DFT results

DFT-r2SCAN predicts that a regular Hf–O bond near the HfO2/Si(001) interface (1.7 Å into the amorphous HfO2 from interface 1, the upper (001) face of Si against HfO2, total charge 0, reaction: among the atoms of Hf-O + H2O, a step that breaks Si-O, Hf-O and O-H and forms Si-O, Si-O and O-H) (remark: one path at one site in one model; a more direct path may be much lower; more than one step, with one saddle converged; only H's modes are counted, with one too many at the saddle; not checked against measurements) has a zero-point correction to the forward barrier (with hydrogen) of -0.030 eV, a zero-point correction to the forward barrier (with deuterium) of -0.021 eV, a zero-point correction to the reverse barrier (with hydrogen) of -0.009 eV, a zero-point correction to the reverse barrier (with deuterium) of -0.006 eV, a zero-point correction to the reaction energy (with hydrogen) of -0.021 eV and a zero-point correction to the reaction energy (with deuterium) of -0.015 eV.
r²SCAN+rVV10 predicts that an ordinary near-interface O atom in the a-Al2O3/SnO(001) system (3.8 Å into the amorphous Al2O3 from interface 1, total charge +1, reaction: O-H → H on another O, sought towards the channel's middle) (remark: one path at one site in one model; only H's modes are counted; not checked against measurements) has a zero-point correction to the forward barrier (with hydrogen) of -0.119 eV, a zero-point correction to the forward barrier (with deuterium) of -0.084 eV, a zero-point correction to the reverse barrier (with hydrogen) of -0.099 eV, a zero-point correction to the reverse barrier (with deuterium) of -0.070 eV, a zero-point correction to the reaction energy (with hydrogen) of -0.020 eV and a zero-point correction to the reaction energy (with deuterium) of -0.014 eV.
DFT-r2SCAN gives Si DB with Si_2O backbonding near the HfSiO4/Si(001) interface (0.7 Å into the Si from interface 1, the upper (001) face of Si against HfSiO4, total charge -1, reaction: Si-H + H in a bond of the channel → bare Si + H2) (remark: one path at one site in one model; the bonds that change differ from those named; the H2 is bound to the site; the reactants have a lower arrangement; only H's modes are counted, with one too many at the saddle; the same calculation in HSE06 missed its lab check) a zero-point correction to the forward barrier (with hydrogen) of -0.100 eV, a zero-point correction to the forward barrier (with deuterium) of -0.070 eV, a zero-point correction to the reverse barrier (with hydrogen) of -0.073 eV, a zero-point correction to the reverse barrier (with deuterium) of -0.052 eV, a zero-point correction to the reaction energy (with hydrogen) of -0.026 eV and a zero-point correction to the reaction energy (with deuterium) of -0.018 eV.
DFT-r2SCAN predicts that an In dangling bond (backed by two As and two O) near the Al2O3/In-terminated InAs(001) interface (1.0 Å into the InAs from interface 1, the upper cation-terminated (001) face of InAs against Al2O3, total charge 0, reaction: In• + HF → In-F + H) (remark: one path at one site in one model; the released atom ends up bonded, not free; an end point may not be fully relaxed; may include a change elsewhere in the stack; the path dips below its start; the reactants have a lower arrangement; a carrier stays in the bands, so the reacting atoms have another charge; only H's modes are counted; not checked against measurements) has a zero-point correction to the forward barrier (with hydrogen) of -0.140 eV, a zero-point correction to the forward barrier (with deuterium) of -0.099 eV, a zero-point correction to the reverse barrier (with hydrogen) of -0.072 eV, a zero-point correction to the reverse barrier (with deuterium) of -0.051 eV, a zero-point correction to the reaction energy (with hydrogen) of -0.068 eV and a zero-point correction to the reaction energy (with deuterium) of -0.048 eV.
DFT-r2SCAN predicts that an O vacancy near the interface of SiO2 on polar Al0.25Ga0.75N surfaces (3.0 Å into the amorphous SiO2 from interface 1, the metal face, (0001), of Al0.25Ga0.75N against SiO2, total charge 0, reaction: Si-Si + a free H atom → Si• + H-Si, or a bridge of H) (remark: one path at one site in one model; only H's modes are counted; not checked against measurements) has a zero-point correction to the forward barrier (with hydrogen) of 0.017 eV, a zero-point correction to the forward barrier (with deuterium) of 0.012 eV, a zero-point correction to the reverse barrier (with hydrogen) of -0.183 eV, a zero-point correction to the reverse barrier (with deuterium) of -0.129 eV, a zero-point correction to the reaction energy (with hydrogen) of 0.200 eV and a zero-point correction to the reaction energy (with deuterium) of 0.141 eV.
DFT-r2SCAN gives an N dangling bond (backed by two Si) near the interface of Si3N4 on the polar faces of GaN (2.7 Å into the amorphous Si3N4 from interface 1, the Ga face, (0001), of GaN against Si3N4, total charge 0, reaction: N-H + H′2 → N-H′ + HH′) (remark: one path at one site in one model; only one step of a longer route, starting from an intermediate; only H's modes are counted; not checked against measurements) a zero-point correction to the forward barrier (with hydrogen) of -0.044 eV, a zero-point correction to the forward barrier (with deuterium) of -0.031 eV, a zero-point correction to the reverse barrier (with hydrogen) of -0.045 eV, a zero-point correction to the reverse barrier (with deuterium) of -0.032 eV, a zero-point correction to the reaction energy (with hydrogen) of 0.001 eV and a zero-point correction to the reaction energy (with deuterium) of 0.001 eV.
DFT-r2SCAN gives oxygen vacancy near the interface of (110)-oriented In0.5Ga0.5As with Al2O3 (0.3 Å into the amorphous Al2O3 from interface 1, the upper (110) face of In0.5Ga0.5As against Al2O3, total charge +1, reaction: H in the O vacancy → the vacancy + H on a nearby anion) (remark: one path at one site in one model; may include a change elsewhere in the stack; more than one step, with one saddle converged; the products have a lower arrangement; only H's modes are counted; not checked against measurements) a zero-point correction to the forward barrier (with hydrogen) of -0.090 eV, a zero-point correction to the forward barrier (with deuterium) of -0.063 eV, a zero-point correction to the reverse barrier (with hydrogen) of -0.121 eV, a zero-point correction to the reverse barrier (with deuterium) of -0.085 eV, a zero-point correction to the reaction energy (with hydrogen) of 0.031 eV and a zero-point correction to the reaction energy (with deuterium) of 0.022 eV.
DFT-r2SCAN predicts that an O vacancy near the interface of SiO2 on the polar faces of 4H-SiC (5.6 Å into the amorphous SiO2 from interface 2, the C face, (000-1), of 4H-SiC against SiO2, total charge 0, reaction: Si-Si + a free H atom → Si• + H-Si, or a bridge of H) (remark: one path at one site in one model; only H's modes are counted; not checked against measurements) has a zero-point correction to the forward barrier (with hydrogen) of 0.023 eV, a zero-point correction to the forward barrier (with deuterium) of 0.016 eV, a zero-point correction to the reverse barrier (with hydrogen) of -0.186 eV, a zero-point correction to the reverse barrier (with deuterium) of -0.132 eV, a zero-point correction to the reaction energy (with hydrogen) of 0.209 eV and a zero-point correction to the reaction energy (with deuterium) of 0.148 eV.
DFT-r2SCAN gives an O vacancy near the interface of GeO2 on Ge(001) (model 2) (1.5 Å into the Ge from interface 1, total charge 0, reaction: Ge-Ge + H2O → Ge-OH + H-Ge) (remark: one path at one site in one model; the products have a lower arrangement; only H's modes are counted; not checked against measurements) a zero-point correction to the forward barrier (with hydrogen) of -0.186 eV, a zero-point correction to the forward barrier (with deuterium) of -0.132 eV, a zero-point correction to the reverse barrier (with hydrogen) of -0.076 eV, a zero-point correction to the reverse barrier (with deuterium) of -0.054 eV, a zero-point correction to the reaction energy (with hydrogen) of -0.110 eV and a zero-point correction to the reaction energy (with deuterium) of -0.078 eV.
DFT-r2SCAN predicts that an N vacancy near the interface of SiO2 on polar GaN surfaces (0.7 Å into the GaN from interface 2, the N face, (000-1), of GaN against SiO2, total charge +2, reaction: H in the N vacancy → the vacancy + H on a nearby anion) (remark: one path at one site in one model; may include a change elsewhere in the stack; only H's modes are counted; not checked against measurements) has a zero-point correction to the forward barrier (with hydrogen) of -0.059 eV, a zero-point correction to the forward barrier (with deuterium) of -0.042 eV, a zero-point correction to the reverse barrier (with hydrogen) of -0.161 eV, a zero-point correction to the reverse barrier (with deuterium) of -0.114 eV, a zero-point correction to the reaction energy (with hydrogen) of 0.102 eV and a zero-point correction to the reaction energy (with deuterium) of 0.072 eV.
DFT-r2SCAN predicts that an As• site back-bonded to two Ga and one As, near the interface of Al2O3 grown on As-terminated GaAs(001) (1.2 Å into the GaAs from interface 1, the upper As-terminated (001) face of GaAs against Al2O3, total charge +1, reaction: As-H → bare As + H in a nearby bond) (remark: one path at one site in one model; a route with other bond changes is lower; the bonds that change differ from those named; more than one step, with one saddle converged; only H's modes are counted; not checked against measurements) has a zero-point correction to the forward barrier (with hydrogen) of -0.111 eV, a zero-point correction to the forward barrier (with deuterium) of -0.079 eV, a zero-point correction to the reverse barrier (with hydrogen) of -0.112 eV, a zero-point correction to the reverse barrier (with deuterium) of -0.079 eV, a zero-point correction to the reaction energy (with hydrogen) of 0.001 eV and a zero-point correction to the reaction energy (with deuterium) of 0.000 eV.
DFT-r2SCAN predicts that a Ga dangling bond back-bonded to three N atoms near the HfO2/GaN(0001) interface (0.7 Å into the GaN from interface 1, the Ga face, (0001), of GaN against HfO2, total charge 0, reaction: Ga• + HF → Ga-F + H) (remark: one path at one site in one model; the released atom ends up bonded, not free; only H's modes are counted, with one too many at the saddle; not checked against measurements) has a zero-point correction to the forward barrier (with hydrogen) of -0.120 eV, a zero-point correction to the forward barrier (with deuterium) of -0.085 eV, a zero-point correction to the reverse barrier (with hydrogen) of -0.199 eV, a zero-point correction to the reverse barrier (with deuterium) of -0.141 eV, a zero-point correction to the reaction energy (with hydrogen) of 0.079 eV and a zero-point correction to the reaction energy (with deuterium) of 0.056 eV.
DFT-r2SCAN gives a near-interface Si dangling-bond defect (two Ge neighbors, one Si neighbor) in HfO2/SiO2/strained Si0.75Ge0.25(001) (lattice-matched in plane to Si) (0.6 Å into the Si0.75Ge0.25 from interface 4, the lower (001) face of Si0.75Ge0.25 against SiO2, total charge +1, reaction: Si-H → bare Si + H on a nearby anion) (remark: one path at one site in one model; the products have a lower arrangement; only H's modes are counted; the same calculation in HSE06 missed its lab check) a zero-point correction to the forward barrier (with hydrogen) of 0.063 eV, a zero-point correction to the forward barrier (with deuterium) of 0.045 eV, a zero-point correction to the reverse barrier (with hydrogen) of -0.031 eV, a zero-point correction to the reverse barrier (with deuterium) of -0.022 eV, a zero-point correction to the reaction energy (with hydrogen) of 0.094 eV and a zero-point correction to the reaction energy (with deuterium) of 0.066 eV.
DFT-r2SCAN gives the •Si≡C3 defect near the Al2O3/4H-SiC(0001) interface (0.9 Å into the 4H-SiC from interface 1, the Si face, (0001), of 4H-SiC against Al2O3, total charge -1, reaction: among the atoms of Si-H + H in a bond of the channel, a step that breaks C-H, Si-H, O-Al and Al-O and forms Si-C, Si-H, O-Al, Al-O, Al-H, Al-O, O-Al and Al-H) (remark: one path at one site in one model; a more direct path may be much lower; more than one step, with one saddle converged; only H's modes are counted; not checked against measurements) a zero-point correction to the forward barrier (with hydrogen) of -0.171 eV, a zero-point correction to the forward barrier (with deuterium) of -0.121 eV, a zero-point correction to the reverse barrier (with hydrogen) of -0.065 eV, a zero-point correction to the reverse barrier (with deuterium) of -0.046 eV, a zero-point correction to the reaction energy (with hydrogen) of -0.106 eV and a zero-point correction to the reaction energy (with deuterium) of -0.075 eV.
DFT-r2SCAN gives a Si dangling bond (backed by two N and one O) near the interface of Si4O5N2 on Si(001) (1.9 Å into the amorphous Si4O5N2 from interface 1, total charge 0, reaction: Si-H + H2S → Si-SH + H2) (remark: one path at one site in one model; an end point may not be fully relaxed; the products have a lower arrangement; only H's modes are counted; not checked against measurements) a zero-point correction to the forward barrier (with hydrogen) of -0.091 eV, a zero-point correction to the forward barrier (with deuterium) of -0.065 eV, a zero-point correction to the reverse barrier (with hydrogen) of 0.028 eV, a zero-point correction to the reverse barrier (with deuterium) of 0.019 eV, a zero-point correction to the reaction energy (with hydrogen) of -0.119 eV and a zero-point correction to the reaction energy (with deuterium) of -0.084 eV.